Computed values

Compound	Space group	Theory	Cell volume per atom [Å3/atom]
AgHg2InSeS3	#8	MACE-MPA-0+D3(BJ) (machine-learned potential)	26.1